At the r2SCAN level, a neutral titanium vacancy (site 3 of 3) in Ti4Ni2P3 in Amm2, #38 (36-atom cell) shows a mean density of states in a window of roughly ±0.4 eV centred on E_F of 0.594 states/eV per atom.
According to HISS, lead replacing aluminum (next to 6 Al, 2 Fe and 4 La) in LaFeAl4 in Pmma, #51 (1 in 16) has a mean density of states in a window of roughly ±0.4 eV centred on E_F of 0.295 states/eV per atom.
According to r2SCAN+rVV10, Y4FeGe8 in Pmm2, #25 has a mean density of states in a window of roughly ±0.4 eV centred on E_F of 0.411 states/eV per atom, a spin polarisation near the Fermi level of -16.24 % and a largest single-site spin moment (m_max) of 2.144 μB.
According to PBEsol, Hf4NbC5 in C2/m, #12 has a mean density of states in a window of roughly ±0.4 eV centred on E_F of 0.216 states/eV per atom.
At the TPSS level, a neutral sulfur vacancy in palladium sulfide in P-3m1, #164 (under +2% of biaxial strain in the (0001) plane, 36-atom cell) shows a mean density of states in a window of roughly ±0.4 eV centred on E_F of 0.570 states/eV per atom.
At the r2SCAN level, Ta2RuCo5 in Cmmm shows a mean density of states in a window of roughly ±0.4 eV centred on E_F of 0.916 states/eV per atom, a polycrystalline shear modulus in the Voigt-Reuss-Hill approximation of 144.7 GPa, a Hill Young's modulus E_H of 369.2 GPa, a ν_VRH of 0.276, an aggregate compressional wave velocity V_P of 6.018 km s⁻¹ and a transverse acoustic velocity v_T in polycrystalline form of 3.350 km s⁻¹.
At the r2SCAN+rVV10 level, N substituting for C in Y6C2PS3 in C2/m (1 in 6) shows a mean density of states in a window of roughly ±0.4 eV centred on E_F of 0.197 states/eV per atom.
According to r2SCAN+SOC, a neutral zinc vacancy (5-fold site) in ordered BaMg0.5Zn1.5Ga2 in P-4m2, #115 (30-atom cell) has a mean density of states in a window of roughly ±0.4 eV centred on E_F of 0.501 states/eV per atom.
According to BEEF-vdW, In substituting for Ag in Pd5AgP in P4/mmm (1 in 4) has a mean density of states in a window of roughly ±0.4 eV centred on E_F of 0.472 states/eV per atom.
At the LDA level, Ti5MnIr6 in P2/m, #10 (remark: not the ground state) shows a mean density of states in a window of roughly ±0.4 eV centred on E_F of 0.823 states/eV per atom, a spin polarisation near the Fermi level of -11.63 % and a largest single-site spin moment (m_max) of 3.219 μB.
According to PBEsol, a neutral germanium-on-iridium antisite defect (site 2 of 3) in La2FeIr4Ge3 in P-4m2, #115 (30-atom cell) (remark: not the ground state) has a mean density of states in a window of roughly ±0.4 eV centred on E_F of 0.662 states/eV per atom, a spin polarisation near the Fermi level of -9.88 %, a total spin moment per cell of 7.566 μB and a largest single-site spin moment (m_max) of 2.542 μB.
According to PBEsol, Ge substituting for C (site 1 of 3) in Nb6C3N in R3 (1 in 12) has a mean density of states in a window of roughly ±0.4 eV centred on E_F of 0.438 states/eV per atom.
According to optB88-vdW, CaPd6As4 in P-6m2, #187 has a mean density of states in a window of roughly ±0.4 eV centred on E_F of 0.546 states/eV per atom.
At the PBEsol level, a neutral Ni-on-Zr antisite in Zr2NiAsP in P63/mmc (30-atom cell) shows a mean density of states in a window of roughly ±0.4 eV centred on E_F of 0.389 states/eV per atom.
At the HSE12s+SOC level, SrCaN4 in C2 shows a mean density of states in a window of roughly ±0.4 eV centred on E_F of 0.356 states/eV per atom.
At the r2SCAN level, a neutral lanthanum-on-gold antisite defect in LaAuIn5 in P4/mmm, #123 (28-atom cell) shows a mean density of states in a window of roughly ±0.4 eV centred on E_F of 0.491 states/eV per atom.
At the r2SCAN level, palladium replacing iridium in YIrAl4Si2 in P4/mmm, #123 (1 in 4) shows a mean density of states in a window of roughly ±0.4 eV centred on E_F of 0.280 states/eV per atom.
At the PBEsol level, silver replacing copper (site 2 of 4) in zeta-Cu10Sn3 in P6_3/m, #176 (1 in 20) shows a mean density of states in a window of roughly ±0.4 eV centred on E_F of 0.230 states/eV per atom.
According to SG4, ordered Hf0.25Zr0.75RhCuZn in I222, #23 has a mean density of states in a window of roughly ±0.4 eV centred on E_F of 0.598 states/eV per atom.
According to PBEsol, a neutral germanium vacancy (site 2 of 4) in Y3Fe2Ge7 in P2/m, #10 (24-atom cell) has a mean density of states in a window of roughly ±0.4 eV centred on E_F of 0.683 states/eV per atom, a spin polarisation near the Fermi level of -7.37 %, a total spin moment per cell of 1.405 μB and a largest single-site spin moment (m_max) of 1.331 μB.
According to rVV10, Ti substituting for Hf (10-fold site) in Hf3Te2 in I4/mmm (6.67% Ti) has a mean density of states in a window of roughly ±0.4 eV centred on E_F of 0.690 states/eV per atom.
At the r2SCAN+SOC level, cadmium replacing antimony (4-fold site) in La2Pd4AuSb3 in C222, #21 (1 in 9) shows a mean density of states in a window of roughly ±0.4 eV centred on E_F of 0.479 states/eV per atom.
At the LDA (VWN) level, Pd8In in I4/mmm shows a mean density of states in a window of roughly ±0.4 eV centred on E_F of 1.157 states/eV per atom.
According to LDA, Co2NiAgAl4 in C2/m, #12 has a mean density of states in a window of roughly ±0.4 eV centred on E_F of 0.484 states/eV per atom.